Within r2SCAN, Ba1 Sc1 Si1 (P4/nmm, no. 129) is found to have a lattice parameter a of 4.849 Å, a length of lattice vector c of 7.450 Å, a density of 3.988 g/cc, an average nearest-neighbor distance ⟨dNN⟩ of 3.000 Å and a minimum interatomic distance of 2.767 Å.
Within PBEsol, NbFeCo4 (F-43m) is found to have a lattice parameter a of 6.522 Å.
Measurements on Cu2 Hg1 Sn1 Te4 (I-42m) find a = 6.162 Å (tetragonal). Within r2SCAN, Cu2 Hg1 Sn1 Te4 (I-42m, no. 121) is found to have a lattice parameter a of 6.257 Å and a length of lattice vector c of 12.40 Å.
Within r2SCAN, Pt(Au) in Au1 Cu1 (Pm-3m, no. 221) (substitution level 1/16) is found to have a lattice parameter a of 3.068 Å, an average of the 8 shortest interatomic distances from the doping site of 2.636 Å and a lattice volume change on a per-atom basis of -0.502 %.
Within HSE06, Mg2ZnS3 (Cc) is found to have a lattice parameter a of 6.837 Å, a unit cell dimension b of 11.86 Å and a length of lattice vector c of 6.830 Å.
Within PBEsol, Ni substituting for Pd (next to 2 Cr, 8 Pd and 2 Zn) in CrPd6Zn (Pmmm) (1 in 24) is found to have a lattice parameter a of 3.815 Å, a unit cell dimension b of 3.851 Å, a length of lattice vector c of 7.646 Å, an average of the 12 shortest interatomic distances from the doping site of 2.666 Å and a lattice volume change on a per-atom basis of -0.911 %.
Ag(Zn) (site 6 of 6) in Cd1 S2 Te2 Zn3 (Cm, no. 8) (substitution level 1/12) was studied in r2SCAN, where its lattice parameter a equals 28.57 Å, its unit cell dimension b equals 4.074 Å, its length of lattice vector c equals 7.252 Å, its average of the 4 shortest interatomic distances from the doping site equals 2.638 Å and its lattice volume change on a per-atom basis equals 0.428 %.
Within r2SCAN, Ir1 Mo1 Ru1 W1 (Pmmm, no. 47) is found to have a lattice parameter a of 3.857 Å, a unit cell dimension b of 3.904 Å and a length of lattice vector c of 3.912 Å.
Bi1 In2 O5 (C2/c, no. 15) was studied in r2SCAN, where its lattice parameter a equals 10.97 Å, its unit cell dimension b equals 5.708 Å, its length of lattice vector c equals 7.714 Å, its density equals 7.622 g/cc, its average nearest-neighbor distance ⟨dNN⟩ equals 2.140 Å and its β (conventional cell) equals 110.7 °.
C substituting for N (next to 4 Al and 2 Ga) in Ga2Al5N7 (C2/m) (1 in 21) was studied in r2SCAN, where its lattice parameter a equals 9.195 Å, its unit cell dimension b equals 4.105 Å, its length of lattice vector c equals 6.481 Å, its average of the 6 shortest interatomic distances from the doping site equals 2.065 Å and its lattice volume change on a per-atom basis equals 0.865 %.
Within r2SCAN, ordered Ta0.5Nb0.5C (R3m, no. 160) is found to have a lattice parameter a of 3.162 Å and a length of lattice vector c of 62.00 Å.
Within r2SCAN, N1 Ti3 Zn1 (R-3m, no. 166) is found to have a lattice parameter a of 5.779 Å, a length of lattice vector c of 7.076 Å, a density of 5.428 g/cc, an average nearest-neighbor distance ⟨dNN⟩ of 2.212 Å and an average bond length from N to its 6 closest atoms of 2.043 Å.